Computed values

tetragonal BaMgBiF [P4/nmm, no. 129], point defect S_{F}, 1 in 8 by HSE06 (remark: doubtful) → total magnetic moment per cell 1 μ_B
orthorhombic titanium diselenide [Pca2₁, no. 29] by MS0 (remark: doubtful: it includes the strain energy of another functional's geometry) → enthalpy of formation -1.0 eV/atom
tetragonal NbIr(101) [P4/mmm, no. 123], 9.1 Å film by MS-B86bl → calculated band gap E_g 0.0 eV; vs experiment: bulk NbIr (phase not stated): band gap = 0 eV (a metal, no gap)
monoclinic NiV₂Se₄(010) [C2/m, no. 12], 6.7 Å film by HISS → electron work function 5.3 eV
Sc2PtPdGa4, (010) film, about 8 Å thick (on the ordered crystal's own axes), with Al for the outermost Ga by r²SCAN → electron work function 4.4 eV
tetragonal YPd₄P₂ [P4₂/mnm, no. 136], point defect Pd_{P} (q = 0), 28-atom cell, from the pure elements by MS1 (remark: doubtful: it includes the strain energy of another functional's geometry) → E_f 1.4 eV
ferroelectric RDP (rubidium dihydrogen phosphate), point defect V_{H} (q = 0), 32-atom cell, from the pure elements by SCAN (remark: doubtful: it includes the strain energy of another functional's geometry) → E_f 3.1 eV
hexagonal Co₃Ni(101̄0) [P6₃/mmc, no. 194], 8.5 Å film by PET-OMat-S (machine-learned potential) → surface formation energy 2.3 J/m^2
Ga3NP2 [I-4m2] by PBEsol+D3(BJ) → average volume per atom 16 Å³ per atom
tetragonal PtCu₃(100) [I4/mmm, no. 139], 9.3 Å film by r2SCAN+D3(BJ)+SOC (remark: doubtful) → near-Fermi-level density of states (DOS, window half-width ≈ 0.2 eV) 0.298 states/eV per atom
monoclinic SnSSe [C2/c, no. 15], two-dimensional structure, 2 layers by r2SCAN+rVV10 → electron affinity (EA) 5.2 eV
orthorhombic Mg₄STe₃ [Pmm2, no. 25], point defect Cl_{S}, 1 in 4 by HSE06 (remark: doubtful: it includes the strain energy of another functional's geometry) → substitution energy 1.6 eV
tetragonal NbV₄Fe₅ [P4/mmm, no. 123] by PET-OMat-S (machine-learned potential) → lowest Γ-point phonon frequency excluding acoustic modes (imaginary reported as negative) 69.20 cm⁻¹
orthorhombic NiTi₂O₅ [Cmcm, no. 63] by HISS → net magnetization 0.2 μB per atom
tetragonal VCr₂(001) [I4/mmm, no. 139], 17.2 Å film by LDA → near-Fermi-level density of states (DOS, window half-width ≈ 0.2 eV) 0.670 states/eV per atom, degree of spin polarisation around E_F 5.23 %, largest local magnetic moment (spin contribution) 1.853 μ_B
tetragonal In₇AsSb₆ [I4̄m2, no. 119], point defect Sn_{In} (site 2 of 4), 1 in 14 by r²SCAN → a 4.612 Å, unit-cell parameter c 45.53 Å, average distance from the dopant site to its 4 nearest neighbors 2.877 Å, change in cell volume per atom 1.066 %
orthorhombic SrCuSn₂(001) [Cmcm, no. 63], 9.0 Å film by SOGGA → near-Fermi-level density of states (DOS, window half-width ≈ 0.2 eV) 0.492 states/eV per atom
tetragonal W₃Mo(100) [I4/mmm, no. 139], 6.7 Å film by HSE12s (remark: doubtful) → near-Fermi-level density of states (DOS, window half-width ≈ 0.2 eV) 0.583 states/eV per atom
cubic In₂Ge(110) [Fm3̄m, no. 225], 7.2 Å film by r²SCAN → mean nearest-neighbor separation 2.914 Å, extent of the slab's atomic coordinates along the surface normal 4.992 Å, separation of the closest pair of atoms 2.831 Å
tetragonal IrRh₂Pt(110) [P4/mmm, no. 123], 5.7 Å film by PBEsol → near-Fermi-level density of states (DOS, window half-width ≈ 0.2 eV) 1.436 states/eV per atom
monoclinic Zn₂Ge₃O₈(100) [C2/m, no. 12], 14.4 Å film by HSE06 → calculated E_g^dir 4.454 eV
tetragonal V₃Pd₂ [I4/mmm, no. 139] by HSE06 → near-Fermi-level density of states (DOS, window half-width ≈ 0.4 eV) 0.610 states/eV per atom
hexagonal BaPdP(112̄0) [P6₃/mmc, no. 194], 10.4 Å film by HISS+SOC (remark: doubtful) → near-Fermi-level density of states (DOS, window half-width ≈ 0.2 eV) 0.430 states/eV per atom
orthorhombic IrGe(100) [Pnma, no. 62], 8.3 Å film by HISS+SOC (remark: doubtful: it includes the strain energy of another functional's geometry) → surface formation energy 2.5 J/m^2